{"compound": "N_O-H complex near the a-SiO₂/a-InGaZnO₄ interface", "system": "1.3 Å into the amorphous SiO2 from interface 1", "method": "r2SCAN meta-GGA", "remark": "one site in one model; the passivant doesn't stay bonded at the defect; not checked against measurements", "binding energy with respect to atomic H (positive = exothermic binding), q = +1 → +1 [eV]": 4.67}